MoGd2O6 (C2/c); r2SCAN+U+rVV10 (remark: the magnetic order is undecided); net moment 0.00 μB/atom
BaAlF5 (P212121), (001) surface; r2SCAN meta-GGA; surface energy 0.41 J/m2
Na2Ti2Sb2O (I4/mmm); r2SCAN meta-GGA; largest atomic moment 0.53 μB; magnetisation 0.00 T; size of the spin polarisation at Fermi level 0.00 %; lead of parallel spins over the best other order -24 meV per magnetic atom
ZFO (Imma); r2SCAN+U; energy of formation -1.68 eV/atom; vs measured: ZnFe2O4 (Fd-3m): formation enthalpy -1171.6 kJ/mol (298 K)
Ba6Pt2Zn (P-31m), (10-12) surface; r2SCAN meta-GGA; surface energy 0.41 J/m2
sodium zinc orthosilicate(011) surface (Pc); r2SCAN+rVV10 (remark: may be polar); surface energy 0.95 J/m2
As2Te2S (R-3m), interstitial P atom (P_i); the study of a defect (r2SCAN+rVV10, against HSE06's band edges); defect's formation energy in mid-gap, under the growth that favours it 2.10 eV; interstitial's formation energy in mid-gap, from its element 1.90 eV
In3Ni2Y3(21-30) surface (P-62m), spin-unpolarized; r2SCAN meta-GGA; surface energy 1.23 J/m2
ordered GaSb0.25As0.75 (P-43m); r2SCAN+rVV10; energy of formation -0.35 eV/atom
Hg3Rb2Se4 (Ibam); r2SCAN+rVV10; shear modulus 9 GPa; Young's modulus 23 GPa
Cu2BaSb2(116) surface (I4/mmm); RPBE (remark: on (116), O next to Ba and Cu, H to Cu and Sb); barrier to splitting gaseous H2O in RPBE 0.74 eV; barrier to splitting adsorbed H2O in RPBE 1.21 eV; transition-state energy for splitting H2O in RPBE 0.736 eV
Hf3N (R-3c); r2SCAN meta-GGA; elongation of the equilibrium shape 1.09; flatness of the equilibrium shape 1; mean surface energy of the equilibrium shape 2.16 J/m²; formation energy of a 5 nm particle -0.735 eV per atom; sphericity of the equilibrium shape 0.96
NiHoSb2 (P4/nmm); r2SCAN meta-GGA (remark: another defect is cheaper); energy of the cheapest swap of two unlike atoms 2.61 eV
hexagonal cadmium(II) sulfide; the study of doping limits (r2SCAN+rVV10, against HSE06's band edges); n-type doping limit below the conduction-band bottom -0.81 eV; p-type doping limit above the valence-band top -0.05 eV
MgLu2Se4 (Pnma); r2SCAN meta-GGA; net moment 0.00 μB/atom
BeHg3S4 (I-42m); r2SCAN+rVV10; shear modulus 21 GPa; Young's modulus 57 GPa
Bi2S3 (Pnma), interstitial Cu; the study of a defect (r2SCAN+rVV10, against HSE06's band edges); defect's formation energy in mid-gap, under the growth that favours it -0.26 eV; interstitial's formation energy in mid-gap, from its element -0.26 eV
Mn2Ge3O8 (C2/m); HSE06 hybrid DFT; calculated band gap 3.28 eV
ZnCd2S3 (Cc); r2SCAN meta-GGA; electronic permittivity by r2SCAN 5.50
MgCu2GeSe2S2 (C2); HSE06 hybrid DFT; calculated least direct gap 1.62 eV; calculated band gap with spin-orbit coupling 1.58 eV
W5La36TeO72 (P-1); r2SCAN meta-GGA; net moment 0.00 μB/atom
sodium rhodanide(100) surface (Pnma); r2SCAN+rVV10; surface energy 0.25 J/m2
ZnGa10O16 (R3m); r2SCAN meta-GGA; net moment 0.00 μB/atom
Cu3AsSe4 (P-43m); r2SCAN meta-GGA; density 5.63 g/cm³; energy above competing phases 9 meV/atom; cohesive energy 3.27 eV/atom; states at Fermi level 0.32 per eV per atom; vs measured: Cu3AsSe4 (I-42m): density 5.61 g/cm³
Ga2MgSiN4 (Pmn21); DFT (PBEsol); bulk modulus 185 GPa
Lu2CCl2 (R-3m); HSE06+D3; calculated band gap 1.69 eV
Y4Al2N (I4/mmm); DFT (PBEsol) (remark: with most of the surface rearranged); elongation of the equilibrium shape 1
GaHg2CuS4 (Pmn21); r2SCAN meta-GGA; density 6.24 g/cm³; energy above competing phases 28 meV/atom; cohesive energy 2.87 eV/atom
Al2CuTi (P4/mmm); r2SCAN meta-GGA; volume 14.4 Å³/atom
Bi2AsSe (R-3m), (10-11) surface; r2SCAN+rVV10; work function 4.35 eV
MoMgSc (P4/nmm); DFT-LDA; net moment 0.00 μB/atom
Cr7CuSr16Sb8O48 (I4/m); r2SCAN+U (remark: the magnetic order is undecided); net moment 0.24 μB/atom